| compound | space group | case | method | remark | surface energy σ [J/m^2] | experiment |
|---|---|---|---|---|---|---|
| LaTaO$_{4}$(010) surface | P2/c, monoclinic | slab thickness = 11.3 Å | MACE-MPA-0 (machine-learned potential) | - | 0.6 | - |
| RbLaF4 | R-3m | (11-20) surface, 6.2 Å film | PBEsol+D3(BJ) | - | 0.7 | - |
| ordered Ta$_{0.5}$Nb$_{0.5}$P(100) surface | Imm2, orthorhombic | slab thickness = 8.3 Å | GGA-PBE | doubtful: it includes the strain energy of another functional's geometry | 2.8 | - |
| ordered Ba$_{0.5}$Sr$_{0.5}$F$_{2}$(11-20) surface | R-3m, rhombohedral | slab thickness = 8.6 Å | GGA-PBE | - | 0.4 | - |
| CaAgAs(11-20) surface | P6$_{3}$/mmc, hexagonal | slab thickness = 11.1 Å | GGA-PBEsol | - | 1.0 | - |
| Hg$_{3}$SeTe$_{2}$(100) surface | I-4m2, tetragonal | slab thickness = 4.5 Å | r²SCAN | - | 0.1 | - |
| MoPt$_{2}$(001) surface | Immm, orthorhombic | slab thickness = 8.3 Å | MEAM (force field) | - | 2.6 | - |
| pyrite IrO$_{2}$(110) surface | - | slab thickness = 6.9 Å | MACE-MPA-0 (machine-learned potential) | - | 1.8 | - |
| Ga$_{3}$PAs$_{2}$(10-10) surface | P6$_{3}$mc, hexagonal | slab thickness = 10.2 Å | GGA-PBEsol | - | 0.6 | - |
| fcc Ru(311) surface | - | slab thickness = 13.5 Å | PET-OMAD-S (machine-learned potential) | - | 3.3 | - |
| AuTlSe$_{2}$(100) surface | I-4m2, tetragonal | slab thickness = 9.1 Å | r²SCAN | doubtful: the cells may differ in a second way, such as a distortion that only some of them made, so their differences needn't come from the stated change | 0.0 | - |
| stishovite (SiO2) | P42/mnm | (001) surface, 9.4 Å film | non-SCC DFTB (tight binding) | - | 2.4 | SiO2 (phase not stated): mean surface energy 0.3 J/m² |
| CoAuSi4 | R-3m | (11-20) surface, 7.8 Å film | LDA | doubtful: it includes the strain energy of another functional's geometry | 1.3 | - |
| HfSnO$_{4}$(100) surface | C2/m, monoclinic | slab thickness = 10.5 Å | MACE-MPA-0 (machine-learned potential) | - | 1.3 | - |
| PtPdCu$_{2}$(010) surface | C2/m, monoclinic | slab thickness = 5.5 Å | GGA-PBE | - | 1.7 | - |
| MnFe$_{5}$(100) surface | P2/m, monoclinic | slab thickness = 9.6 Å | PET-OMat-S (machine-learned potential) | - | 2.7 | - |
| WGe | P213 | (001) surface, 7.5 Å film | GGA-PBE | - | 1.7 | - |
| TiNbCN(11-20) surface | R3m, rhombohedral | slab thickness = 9.2 Å | r²SCAN | - | 3.0 | - |
| NiSi(001) surface | Pmmn, orthorhombic | slab thickness = 14.0 Å | PET-OMAD-S (machine-learned potential) | - | 1.9 | - |
| Ba$_{3}$In$_{2}$O$_{6}$(101) surface | I4/mmm, tetragonal | slab thickness = 12.4 Å | rev-vdW-DF2 | doubtful: it includes the strain energy of another functional's geometry | 0.8 | - |
| ordered Zr$_{0.5}$Ti$_{0.5}$O$_{2}$(001) surface | I4$_{1}$/a, tetragonal | slab thickness = 5.2 Å | GGA-PBEsol | - | 1.0 | - |
| LiGaSSe(100) surface | Pmn2$_{1}$, orthorhombic | slab thickness = 3.9 Å | GGA-PBE | doubtful: it includes the strain energy of another functional's geometry | 0.2 | - |
| ordered Zr$_{0.5}$Ti$_{0.5}$Si$_{2}$(010) surface | Amm2, orthorhombic | slab thickness = 7.2 Å | GGA-PBE | doubtful: it includes the strain energy of another functional's geometry | 1.9 | - |
| Ag | R-3m | (0001) surface, 21.3 Å film | r2SCAN+D4 | - | 1.1 | Ag (Fm-3m): mean surface energy 1.14 J/m² (crystal-vapour) |